Formula; System; Method; Remark; K_VRH [GPa]; Modulus of rigidity (Hill average) [GPa]
gadolinium-doped HfO₂ in the polar Pca2_1 phase, Gd on 12.5% of cation sites with compensating V_O on 3.12% of O sites; stress-free, Hf₂₈Gd₄O₆₂ SQS supercell, one configuration; r²SCAN+rVV10; not checked against measurements; 209; 92
polar orthorhombic (Pca21) Hf0.5Zr0.5O2 with La on 6.25% of the cation sites, Al on 6.25% of the cation sites and compensating vacancies on 3.12% of the O sites; stress-free, one quasi-random Hf14Zr14La2Al2O62 cell; r²SCAN+rVV10; "not checked against measurements; the polar phase is strongly distorted"; 192; 75